compound; case; functional; remark; result
hydroxylated (-111) surface of monoclinic ZrO2 with 4.5 bridging OH groups per nm²; "Si atom (in C3H7Cl2Si; bonded to C and 2 Cl, and to 2 O of the surface) of reacted Si(nPr)Cl3 (split into C3H7Cl2Si (on O and Zr) and Cl (on Zr)), 0.75 nm⁻² coverage"; PBEsol ΔSCF on r2SCAN+rVV10 geometries; "not checked against measurements; other products may be lower"; core-level Si 2p3/2 binding-energy shift (relative to Si bonded to C and 3 Cl in gaseous Si(nPr)Cl3) -1.67 eV
clean Cu(111) surface; "Cl atom (bonded to Mo, and to Cu of the surface; one of 2 alike) of intact adsorbed MoCl5, 1.14 nm⁻² coverage"; PBEsol ΔSCF on r2SCAN+rVV10 geometries; "its lab check passed, but had no case like this; may include a change of magnetic state"; Fermi-referenced Cl 2p3/2 XPS binding energy calibrated to a single measured peak 198.41 eV
gaseous P(OH)3; name: trihydroxyphosphine; ωB97X-D3(BJ); -; "zero point energy (ZPE) 1.189 eV; min. harmonic vib. freq. 126 cm⁻¹; highest vibrational frequency in the harmonic approximation 3882 cm⁻¹"
Ir(CH2CHCHCH2)* → Ir* + CH2CHCHCH2* on the Ir(211) surface; -; harmonic transition-state theory on RPBE//rev-vdW-DF2; "the barrier may be too low, as DFT didn't follow the whole path; the saddle is mainly another motion than the bond's breaking"; "log10 of the forward rate constant in s⁻¹ at 200 °C 1.2; log10 of the forward rate constant in s⁻¹ at 300 °C 3.2; log10 of the forward rate constant in s⁻¹ at 400 °C 4.5; log₁₀(k_−1/s⁻¹), reverse step, per site with θ = 1 for each reacting adsorbate, T = 300 °C 2.9"
the aqueous cleavage of the Si-O bond of Si(OH)3-OSi(OH)3 (a cluster model of SiO2) by HF2⁻; 3 further explicit waters, etchant at 1 mol/L, associative path; LC-ωPBE-D3(BJ)/SMD//B3LYP-D4; this method missed its lab check; "activation free energy at 25 °C (largest rise from the reactants or any earlier minimum) 48.9 kJ/mol; log10 of the per-bond transition state theory rate in s⁻¹ at 25 °C in 1 M etchant 4.2"
MeCHO adsorbed on amorphous SiO2 with 4.1 Si-CH3 per nm²; molecular adsorbate, areal density 0.69 nm⁻²; ωB97M-V//r2SCAN+rVV10; "not checked against measurements; one small patch, and a learned potential made the glass; at best metastable, as a reacted form is lower in r2SCAN+rVV10"; E_ads (negative for stable adsorption) -0.51 eV
a-InGaZnO (In:Ga:Zn = 1:1:4); "Zn atom (neighbours O at 1.91, 2.02 and 2.03 Å; H at 1.67 Å; nearest metal Zn at 2.86 Å; 1.67 Å from the defect) at an O vacancy holding two H (charge 0; as two H on metals; the missing O was bonded to 1 Ga and 2 Zn; nearest metals Zn at 1.8 Å, Zn at 1.9 Å, Ga at 2.4 Å, Zn at 3.3 Å and Ga at 3.3 Å)"; r2SCAN; "such values missed their lab check; a learned potential made the glass"; "⁶⁷Zn quadrupolar coupling constant C_Q 17.1 MHz; EFG tensor asymmetry 0.04"
amorphous WO3, OH coverage 4.1 nm⁻² (native WOx model); "reaction Ru(EtCp)2 → C14H17Ru* + H* (by C-H scission; Ru(EtCp)2 = bis(ethylcyclopentadienyl)ruthenium), 1.46 nm² surface unit cell"; rev-vdW-DF2//r2SCAN+rVV10; "r2SCAN+rVV10 missed its lab check on barriers; a higher saddle may lie on the way; an unconfirmed saddle; one patch of a glass that a learned potential made"; "reaction barrier from the adsorbed state 1.56 eV; saddle-point energy relative to the isolated reactants 0.59 eV"
gas-phase dissociation Al(OiPr)3 → Al(OiPr)2 + OiPr; -; PBE0-D3(BJ)//ωB97X-D3(BJ); not checked against measurements; bond cleavage energy at 0 K 4.73 eV
CoSi2; (132) surface, fluorite structure, unreconstructed, terrace ending in a whole Si-Co-Si layer, vicinal to (111), lowest-energy edge termination in PBEsol at midway chemical potentials, whose least coordinated atom is Si with 5 neighbours, with 1 more Si atom per period than the crystal and its terraces would have; RPBE on rescaled PBEsol geometries; not checked against measurements; workfunction 4.80 eV
gaseous AsCl3⁺; doublet, cation of: arsenic trichloride; ωB97X-D3(BJ); -; "arsenic–chlorine distance (centre to ligand) 2.072 Å; smallest chlorine–arsenic–chlorine angle 109 degrees; ∠(Cl–As–Cl)_max 110 degrees"
Si–N bond cleavage in the silicon nitride cluster model Si(NH2)3-NH2 by HF with acetic acid in aqueous solution; 3 extra explicit H2O, [preassociated etchant] = 1 M, associative mechanism; ωB97M-V/C-PCM//B3LYP-D4; "this method missed its lab check; the change with temperature is unreliable; ωB97M-V's Si-N barriers are far below those from measured etch rates"; base-10 logarithm of the per-bond Eyring rate in s⁻¹ at 80 °C and a pre-associated etchant concentration of 1 mol L⁻¹ 6.4
CH2CC/Mo(111); -; RPBE//rev-vdW-DF2; the same calculation in rev-vdW-DF2 missed its lab check; energy of formation from CH4(g) and H2(g) 3.13 eV
amorphous oxide of In and Ga in the atomic ratio 1:5; "In atom (neighbours O at 2.06, 2.07, 2.11, 2.15 and 2.23 Å; nearest metal Ga at 3.08 Å; 3.52 Å from the defect) at an O vacancy (charge +1; the missing O was bonded to 4 Ga; nearest metals Ga at 1.9 Å, Ga at 2.2 Å, Ga at 2.3 Å, Ga at 2.4 Å and Ga at 3.5 Å)"; r2SCAN; "not checked against measurements; a learned potential made the glass; it may ionize in a larger cell; this method's Ga and In couplings were 30 to 70% too small in two measured radicals; the isotropic part lacks core polarization; this form is never the stable one in HSE06"; "¹¹⁵In isotropic hyperfine coupling constant 120 MHz; weakest principal hyperfine coupling to the indium-115 nucleus 120 MHz; middle eigenvalue of the In-115 hyperfine matrix (ordered by magnitude) 120 MHz; ¹¹⁵In A-tensor principal value (largest by absolute value) 121 MHz"
OH-terminated amorphous Al2O3 (7.2 OH nm⁻²); "MoO2Cl2 adsorbed on a full inhibitor layer of CF3C2H4SH (bound by CF3C2H4SH + OH* → C3H4SF3* + H2O; 2.7 per nm²), 1.11 nm² slab cell, gas phase at 10 Pa"; transition-state theory on HSE06-D3(BJ)//r2SCAN+rVV10; "not checked against measurements; one patch of a glass that a learned potential made; the slab has a lower form; with estimated vibrations"; log10 of the equilibrium fractional coverage of the molecular (non-dissociated) precursor state at 400 °C, ignoring its reactions -3.1
interstitial H in a heterostructure of monoclinic HfO2(010) between Mo(110) electrodes; 1.2 Å from the outermost electrode layer at interface 1, areal density 9.4×10¹³ cm⁻²; LAK; one site in one model; "Bader electrons gained by the electrode from the defect -0.43; net Bader charge of the H atom -0.60 e"
gas-phase dissociative ionization e⁻ + Y(vinyl)Cl2 → YCl2 + C2H3⁺ + 2 e⁻; -; PBE0-D3(BJ)//ωB97X-D3(BJ); not checked against measurements; 0 K thermochemical threshold energy 12.10 eV
gaseous [SrMe2]2; -; PBE0-D3(BJ); -; "shortest Sr-C distance, centre to ligand 2.564 Å; upper end of the range of central Sr to ligand C distances 2.817 Å; partial charge on the central Sr from IAO population analysis 1.75 e; QTAIM charge on the central Sr 1.55 e; interatomic distance between the two central atoms 3.174 Å"
wurtzite beryllium monoxide; As-on-O substitution; DD-RSH-CAM; "the host's gap may be too wide; this method missed its lab check"; "double donor level (+1/+2) above Ev 4.29 eV; double donor level (+1/+2) below Ec 7.38 eV; donor level (0/+1) above Ev 5.04 eV; donor level (0/+1) below Ec 6.64 eV; acceptor level (-1/0) above Ev 6.04 eV; acceptor level (-1/0) below Ec 5.63 eV"
As_S in free-standing monolayer 1T-ZrS2; -; HSE06; "one charge is never the lowest in HSE06 (negative U); such values missed their lab check"; "donor level (0/+1) above Ev 1.08 eV; donor level (0/+1) below Ec 0.97 eV; absolute (+1/0) transition level (vacuum level = 0) -6.03 eV; acceptor level (-1/0) above Ev 0.90 eV; acceptor level (-1/0) below Ec 1.16 eV; absolute (0/-1) transition level (vacuum level = 0) -6.21 eV"
WCl5/TiN(100), clean surface; molecular adsorbate, areal density 0.86 nm⁻²; r2SCAN+rVV10; -; "substrate deformation energy E_def,sub 1.24 eV; ΔE_def of the adsorbate 2.31 eV; interaction energy (E_int) of the distorted fragments, adsorbate and surface -9.37 eV; nonlocal vdW term of the adsorption energy -0.78 eV; change in vibrational zero-point energy (ZPE) due to adsorption 0.04 eV; maximum adsorbate vibrational wavenumber (harmonic approximation) 349 cm⁻¹"
free-standing (101) slab of tetragonal (P42/nmc) ZrO2 with 6 cation layers; indexed on a 3.6 × 3.6 × 5.2 Å cell, bare, doped with 1 Ge for Zr per 45 Å² cell, dopants in the middle layers; r2SCAN+rVV10; not checked against measurements; "solution energy (rutile GeO2 consumed, monoclinic ZrO2 formed) 0.299 eV per Ge; absolute change on doping in the vacuum-level difference between the two faces 0.03 eV"
alpha-trisilicon tetranitride; Na at an interstitial site; DD-RSH-CAM; -; Na–N nearest-neighbour bond length for charge +1 2.36 Å
monoclinic hafnium(IV) oxide; Ir at an interstitial site, spin-polarized, total moment 1 μB at charge state +2 and 0 μB at charge state +1; DD-r2SCAN; such values missed their lab check; luminescence band width at 0 K for capture of an electron by the defect with charge +2 0.51 eV